First-principles data

With transition-state theory on rev-vdW-DF2//r2SCAN+rVV10, we obtain for the reaction O-[C5H13O2Si]* + MoF6 → O-MoF5* + [C5H13O2Si]F at a full inhibitor layer of trimethoxy(propyl)silane (bound by Si(nPr)(OMe)3 + H* → SiC5H13O2* + CH4O; 2.8 per nm²), less one molecule per cell, on a-SiO2 (4.1 OH/nm²) (1.45 nm² supercell, gas pressure 10 Pa) (remark: not checked against measurements; from a constrained structure, not a true saddle; one patch of a glass that a learned potential made; the separated products may be too high; the slab has a lower form; with estimated vibrations) a log10 of the net rate per site in s⁻¹ at 250 °C, for this reaction in the absence of competing ones of -15.2, a log10 of the net rate per site in s⁻¹ at 400 °C, for this reaction in the absence of competing ones of -11.9 and a log10 of the net rate per site in s⁻¹ at 550 °C, for this reaction in the absence of competing ones of -9.8. Calculations on the aqueous cleavage of the Si-N bond of Si(OSiH3)2(NH2)-NHSiH3 (a cluster model of silicon oxynitride) by water (3 further explicit waters, in pure water, associative path) with PBE0-D3(BJ)/SMD//B3LYP-D4 (remark: this method missed its lab check) yield a ΔG of the reactant complex vs. separated reactants (25 °C) of 11.3 kJ mol⁻¹, a G(TS1) − ΣG(isolated reactants) at 25 °C (Si–O bond formation and 3 H transfers) of 77.4 kJ mol⁻¹, a G(first intermediate, adduct) − G(separated reactants) at 25 °C of -4.2 kJ mol⁻¹, a free energy of the second transition state (2 hydrogen transfers) with respect to the isolated reactants at 25 °C of 39.6 kJ mol⁻¹, a Gibbs free energy of the second intermediate (adduct) relative to the separated reactants at 25 °C of 14.9 kJ mol⁻¹ and a Gibbs free energy of the product complex relative to the separated reactants at 25 °C of -31.6 kJ mol⁻¹. With r2SCAN meta-GGA, we obtain for wz-AlN with Hf and compensating vacancies on 6.25% and 2.08% of the cation lattice sites, respectively ((0001) film, -1% biaxial strain, one Al44Hf3N48 SQS) (remark: not checked against measurements) an a of 3.111 Å and a unit-cell parameter c of 5.035 Å. Calculations on NaCl-type SnAs with RPBE + Boltzmann transport with electron-phonon scattering (remark: the same calculation in r2SCAN missed its lab check on Hall coefficients for a constant mean free path; the phonons aren't converged) yield an ordinary RH (295 K, B → 0) of -2.10 ×10⁻¹⁰ m³/C and a phonon-limited μH(295 K) of 18 cm²/Vs. Calculations on an In atom (with a share of the trapped electrons; neighbours O at 2.14, 2.18 and 2.28 Å; nearest metal Zn at 2.88 Å; 1.65 Å from the defect) at an O vacancy (charge 0; the missing O was bonded to 1 In and 3 Zn; nearest metals In at 1.7 Å, Zn at 2.0 Å, Zn at 2.3 Å, Zn at 2.5 Å and Zn at 3.4 Å) in a-InGaZnO (In:Ga:Zn = 3:1:2) with LAK on r2SCAN geometries (remark: such values missed their lab check, which had only other elements; a learned potential made the glass; it may ionize in a larger cell) yield a ¹¹⁵In nuclear quadrupole coupling constant (C_Q) of 300 MHz and an electric field gradient asymmetry parameter of 0.65. With r2SCAN meta-GGA, we obtain for fcc Cu Σ5 (001) twist grain boundary containing In (areal solute density 1/0.64 nm⁻²) (remark: this method missed its lab check) a segregation energy at the preferred site with respect to the substitutional position in bulk Cu (negative = exothermic) of -0.71 eV. Calculations on an In atom (bonded to 6 O; to 5 O without the defect; 3.98 Å from the defect) at an O vacancy (charge +2; the missing O was bonded to 2 Ga and 1 Zn; nearest metals Ga at 2.1 Å, Ga at 2.7 Å, Zn at 2.7 Å, Ga at 3.4 Å and Zn at 3.9 Å) in a-InGaZnO4 (cooling rate 270 K/ps) with HSE06 on r2SCAN geometries (remark: such values missed their lab check, which had only other elements; a learned potential made the glass) yield a ¹¹⁵In nuclear quadrupole coupling constant (C_Q) of -243 MHz. With ωB97M-V//ωB97X-D3(BJ), we obtain for the gas-phase reaction Ru(tmm)(CO)2 + SiH3NHSiH3 → RuH(N(SiH3)2)(tmm)(CO)2 (second reactant: a molecular model of an imide bridge; surface modeled: silicon nitride; tmm: trimethylenemethane) (remark: not checked against measurements; the saddle lies below the product) a singlet TS enthalpy relative to isolated reactants (T = 298 K) of 67.6 kJ mol⁻¹.